{"formula": "Fe6 Ti1 V5", "sg": "Cmmm, No. 65", "xc": "DFT-r2SCAN", "site-resolved magnetic moment (Ti) [Bohr magnetons]": -0.76}
{"formula": "Cr2 Ge1 Mn1 Te6", "sg": "R3, No. 146", "xc": "r2SCAN+rVV10", "site-resolved magnetic moment (Mn) [Bohr magnetons]": 3.93}
{"formula": "MnSn2F6", "sg": "C2/c", "xc": "r2SCAN+U+rVV10", "site-resolved magnetic moment (Mn) [Bohr magnetons]": 4.18}
{"formula": "Al1 Fe2 Rh4 Zn1", "sg": "P4/mmm, No. 123", "xc": "DFT-r2SCAN", "site-resolved magnetic moment (Rh) [Bohr magnetons]": 0.64, "site-resolved magnetic moment (Al) [Bohr magnetons]": -0.04}
{"formula": "Ag1 Cu3 Ni4 O12", "sg": "Im-3, No. 204", "xc": "r2SCAN+U", "site-resolved magnetic moment (Ag) [Bohr magnetons]": -0.30, "site-resolved magnetic moment (Cu) [Bohr magnetons]": 0.10, "site-resolved magnetic moment (Ni) [Bohr magnetons]": 1.10, "site-resolved magnetic moment (O) [Bohr magnetons]": -0.20}
{"formula": "Cr1 Mn2 Rh9", "sg": "P4/mmm, No. 123", "xc": "DFT-r2SCAN", "site-resolved magnetic moment (Cr) [Bohr magnetons]": 2.50}
{"formula": "Cs3WF7", "sg": "P4/mbm", "xc": "r2SCAN+U", "site-resolved magnetic moment (W) [Bohr magnetons]": 0.92}
{"formula": "Ca1 Cl6 Ti1 Tl1", "sg": "C2/c, No. 15", "xc": "r2SCAN+U+rVV10", "site-resolved magnetic moment (Ti) [Bohr magnetons]": 0.84}